Calculated properties

r2SCAN run on sulfur solute at the Σ11[1-10](113) symmetrical tilt grain boundary in face-centered cubic gold, one solute atom per 0.71 nm² (remark: not checked against measurements) finished: free-surface segregation energy from a substitutional site in bulk Au (negative if bound) (solute at its most stable site on either fracture surface) = -1.98 eV